Calculated properties

the reaction Al(dmap)(CH3)2* → Al(CH3)2* + dmap* on Al/Ni-terminated NiAl(110) precovered with 2.4 dmap per nm² (1.64 nm² cell, dmap: 1-dimethylamino-2-propoxide) was studied in harmonic transition-state theory on rev-vdW-DF2 (remark: this method missed its lab check on clean surfaces' barriers; the layer has a lower arrangement that the search missed; the layer rearranges into a higher form than its reference, and a lower one may exist; may be too fast, as any rise to the separated fragments isn't counted), where its log10 of the forward rate coefficient in s⁻¹ at 200 °C equals -7.4, its log10 of the forward rate coefficient in s⁻¹ at 300 °C equals -4.2, its log10 of the forward rate coefficient in s⁻¹ at 400 °C equals -1.8 and its log10 of the unblocked reaction probability per gas-surface encounter at 300 °C (no blocking by the layer) equals -17.6.
Within LAK on r2SCAN geometries, an In atom (neighbours O at 2.09, 2.15, 2.15, 2.19, 2.20 and 2.22 Å; nearest metal In at 3.07 Å; 2.77 Å from the defect) at interstitial H (charge +1; as a hydroxyl; nearest metals In at 2.6 Å, In at 2.6 Å, In at 2.6 Å, In at 2.8 Å and Zn at 2.8 Å) in amorphous ternary oxide containing indium and zinc in a mole ratio of 5 to 1 (remark: such values missed their lab check, which had only other elements; a learned potential made the glass; includes a lasting rearrangement of the glass) is found to have a ¹¹⁵In NMR quadrupolar coupling parameter C_Q of -125 MHz and an EFG asymmetry parameter η of 0.61.
Within r2SCAN+rVV10, a gain peak (mostly the umbrella of CH3 bonded to Si) in the infrared difference spectrum (after less before, reacting groups only, field normal to the surface, 20 cm-1 line width) of the step O-H* + SiMe3(NMe2) → O-SiMe3* + HNMe2 on O-terminated TiN(111) (a full O layer at the next N sites) with H on 1/3 of the O atoms (in-plane cell area of 0.9 nm²) (remark: not checked against measurements; an idealized termination; the product may have lower forms) is found to have an IR intensity gain per cell, expressed as a single line of equal peak height of 24 km/mol.
Within harmonic transition-state theory on RPBE//rev-vdW-DF2, the reaction RhCl(CO)* → RhCl* + CO* on Si-terminated MnP-type RhSi(011) (axes b < a < c) precovered with 3.8 Cl per nm² (in-plane cell area 1.58 nm²) (remark: the barrier may be too high, as the path starts above the reactants' lowest state; the saddle has no imaginary mode on a rigid slab) is found to have a log10 of the forward rate coefficient in s⁻¹ at 200 °C of 1.1, a log10 of the forward rate coefficient in s⁻¹ at 300 °C of 3.1, a log10 of the forward rate coefficient in s⁻¹ at 400 °C of 4.5 and a common logarithm of the rate constant of the back reaction in s⁻¹ per site, at 300 °C and unit coverages of 6.5.
An O atom (neighbours Zn at 1.97 Å (which has 4 O), Zn at 1.99 Å (4 O), Zn at 2.01 Å (4 O), Zn at 2.03 Å (4 O)) in amorphous ternary oxide containing indium and zinc in a mole ratio of 1 to 5 (non-defective cell, melt-quench realization 3, spectrum broadened by 1 eV, photon energies calibrated using the experimental ZnO peak) was studied in r2SCAN with a full core hole (remark: not checked against measurements; a learned potential made the glass), where its O K-edge absorption intensity at the top of peak 1 of 2 (as a cross section) equals 0.91 Mb and its O K-edge absorption cross section at the 2nd of 2 peaks equals 1.49 Mb.
Within LDA, wurtzite ZnS with Cd on 16.7% of the cation sites (stress-free, one quasi-random Zn40Cd8S48 cell, single domain) (remark: not checked against measurements) is found to have a piezoelectric strain coefficient d33 of 2.9 pm/V, a piezoelectric strain coefficient d31 of -1.8 pm/V, a piezoelectric strain coefficient d15 of -4.7 pm/V and a d33,f with in-plane substrate clamping, along c of 1.66 pm/V.
Within r2SCAN, N at a vacancy trap on the V sublattice of V2AlC (vanadium aluminium carbide) (space group P6_3/mmc) (N with 3 Al and 2 V neighbors) (remark: not checked against measurements) is found to have an interstitial N–vacancy binding energy without zero-point correction (positive = attractive) of 0.12 eV and a binding energy E_b between the vacancy and the N interstitial (zero-point vibrations included, positive if binding is favourable) of 0.12 eV.
Within r2SCAN+rVV10, one Br atom on free-standing graphene with a divacancy whose 4 rim atoms each carry one H (at the transition state for passing through) (remark: within the noise) is found to have a 3rd highest harmonic wavenumber of the guest with the sheet frozen of 88 cm^-1.
Within r2SCAN, one Cl atom captured by the Ir monovacancy in IrO2 (iridium(IV) oxide) (space group P4_2/mnm) (Cl neighboring 4 O, incl. Ir vacancy formation, μ_Cl from HCl with H2 as product, μ_Ir from pure Ir) (remark: not checked against measurements) is found to have a heat of solution without zero-point correction of 7.10 eV and a dissolution energy including zero-point vibrational energy of 7.10 eV.
Within HSE06, an interstitial N2 molecule in amorphous In-Ga-Zn oxide (In:Ga:Zn = 1:4:1) (mean over sites beside voids) (remark: a learned potential made the glass; not checked against measurements; a lower hop is often missed; one hop doesn't show how mobile it is; the sites that gave a value needn't be typical) is found to have a lowest activation barrier ΔE‡ for single-step N2 migration (charge 0) of 1.92 eV.
Within optB88-vdW//rev-vdW-DF2, the reaction Ni(Me-amd)2(g) + Si2H6(g) → NiSi2(s) + 2 HMe-amd(g) + 2 H2(g) (HMe-amd: N,N'-dimethylacetamidine, Me-amd: N,N'-dimethylacetamidinate) (remark: this method missed its lab check, putting depositions too far uphill) is found to have an electronic energy of reaction of -2.48 eV, a reaction free energy ΔG(T = 200 °C, p_i = 1 bar for each gas) of -3.39 eV, a reaction free energy ΔG(T = 300 °C, p_i = 1 bar for each gas) of -3.61 eV and a reaction free energy ΔG(T = 400 °C, p_i = 1 bar for each gas) of -3.82 eV.
Within one-shot HSE06 on r2SCAN+rVV10 orbitals and geometries, a free-standing ZrO2 slab (parent phase: polar orthorhombic Pca21, orientation: (001), cation layers: 6) (polar direction [001], 1×2 periodicity, adsorbed F⁻ (positive face) and F substituting for lattice O (negative face), each at 1 per 53 Å² cell) (remark: not checked against measurements; includes the effect of the field from its faces' net charge; rough, as the bare film leaves this phase) is found to have a per-pair energy of placing charges on the bare film's surfaces by reaction with HF and elimination of H2O (negative means energetically favourable) of -0.348 eV.
a lone Sb ad-atom on Ni(100) was studied in r2SCAN+rVV10 (remark: not checked against measurements), where its ΔE_ads from the free atom (negative = exothermic) equals -4.775 eV.
Within r2SCAN, the recoil ejection of MoH2 from the surface of initially bare Mo(110), then modified (added H: 28.6 per nm²) (kick along the outward normal to the group MoH2 as a whole, which has 6 Mo-Mo and 5 Mo-H bonds to the surface and whose Mo lies 1.59 Å below the highest atom, 0.84 nm² cell at 0 K) (remark: this method missed its lab check on differences between elements' cohesive energies) is found to have an unrelaxed binding energy of MoH2 (cost of removal as a neutral unit, all atoms fixed) of 7.22 eV.
The band of the antisymmetric N-C stretch of CH3 bonded to N (mixed with the rock of CH3 bonded to N; the higher in wavenumber of 2 such; one mode per cell) at the reacting site after the step SiMe3* → SiMe2* + Me* (earlier: SiMe3(NMe2) dissociates at its bond to NMe2) on pristine Ir(111) (in-plane cell area of 1.0 nm²) was studied in rev-vdW-DF2 (remark: such values missed their lab check in r2SCAN+rVV10; the product may have lower forms), where its ν̃_harm equals 1106 cm^-1.
An In atom (bonded to 6 O and 1 H; to 6 O without the defect; 2.23 Å from the defect) at interstitial H (charge -1; as H on metal; nearest metals In at 1.7 Å, In at 2.2 Å, In at 2.6 Å, In at 2.8 Å and In at 2.9 Å) in a-In2O3 was studied in r2SCAN (remark: such values missed their lab check, which had only other elements; a learned potential made the glass; usually not the lowest form at this charge), where its ¹¹⁵In NMR quadrupolar coupling parameter C_Q equals 229 MHz and its EFG asymmetry parameter η equals 0.42.
Within HSE06 on r2SCAN geometries, an O atom (bonded to 1 Ga and 3 Zn; 3.89 Å from the defect) at interstitial H (charge +1; as a hydroxyl; nearest metals Zn at 2.2 Å, Ga at 2.3 Å, Zn at 2.4 Å, Zn at 2.6 Å and Ga at 2.6 Å) in amorphous Ga-Zn oxide (Ga:Zn = 1:1) (remark: such values missed their lab check; a learned potential made the glass) is found to have a ¹⁷O QCC (C_Q) of 3.02 MHz.
Within PBE0-D3(BJ)/SMD//B3LYP-D4, the aqueous cleavage of the Si-N bond of SiF3-N(SiH3)2 (a cluster model of silicon nitride) by F⁻ (2 further explicit waters, etchant at 1 mol/L, associative path) (remark: this method missed its lab check; the change with temperature is unreliable; ωB97M-V's Si-N barriers are far below those from measured etch rates) is found to have a per-bond log10 TST rate (rate in s⁻¹) for 1 M etchant at T = 80 °C of 4.9.
aqueous-phase scission by H3PO4 of the silicon–oxygen bond in SiF3-OPO(OH)2 (a cluster representing phosphorus-doped silica glass) (with 3 extra explicit water molecules and 1 M etchant, via an associative route) was studied in r2SCAN-D4/SMD//B3LYP-D4 (remark: this method missed its lab check), where its effective activation Gibbs energy at 25 °C (maximum rise above the lowest preceding minimum, reactants and off-path minima included) equals 35.5 kJ mol⁻¹ and its per-bond log10 TST rate (rate in s⁻¹) for 1 M etchant at T = 25 °C equals 6.6.
Within PBE0-D3(BJ)/SMD//B3LYP-D4 with no outer waters, [Ti(H2O)6]³⁺(aq) + C5H7O2⁻(aq) ⇌ [Ti(C5H7O2)(H2O)4]²⁺(aq) + 2 H2O (ligand, in any protonation state: acetylacetonate) (remark: the same calculation in ωB97M-V/SMD missed its lab check; the method's mean absolute error on like measurements is 10.0 log units) is found to have a log K for binding at 25 °C of 26.5.
A complex of Be replacing B and Al replacing B in h-boron nitride (at the measured lattice, charge 0, spin 1/2, about C1 symmetry, nucleus: N with 2 B at 1.42 Å and 1 Al at 1.77 Å, 2.7 Å from the atom with the most spin) was studied in HSE06, where its principal component of A(¹⁴N) with the smallest absolute value equals 3.74 MHz, its ¹⁴N A-tensor eigenvalue of intermediate magnitude equals 3.84 MHz, its principal ¹⁴N hyperfine coupling constant of largest magnitude equals 13.3 MHz and its core-polarization contribution to the ¹⁴N isotropic hyperfine coupling constant equals -2.95 MHz.
An O vacancy holding one H (charge 0; as H on metal; the missing O was bonded to 2 In, 1 Ga and 1 Zn; nearest metals Ga at 2.0 Å, In at 2.1 Å, In at 2.2 Å, Zn at 2.4 Å and In at 3.4 Å) in non-crystalline In–Ga–Zn oxide with [In]:[Ga]:[Zn] = 5:1:3 was studied in HSE06 (remark: not checked against measurements; a learned potential made the glass), where its excess energy over the mean of the next higher and next lower charge states (positive means never the ground state) equals 1.55 eV.
Within PBEsol, the band of the O-H stretch of weakly hydrogen-bonded OH bonded to Si (the lower in wavenumber of 2 such; 2 modes per cell) at the reacting site before the step O-H* + SiMe3(OMe) → O-SiMe2(OMe)* + CH4 on alpha-cristobalite SiO2 (101) surface carrying 4.9 × 10¹⁴ single silanols/cm² (in-plane cell area of 1.6 nm²) (remark: not checked against measurements) is found to have an IR band intensity per simulation cell (electric field along the surface normal) of 29 km/mol.
Randomly distributed Zr_Al substitutional defects in RuAl (ruthenium monoaluminide) (space group Pm-3m) (c = 6.1/100 per lattice site, or 12% relative to Al sites only) was studied in PBEsol, where its N(E_F) equals 0.82 states/(eV atom).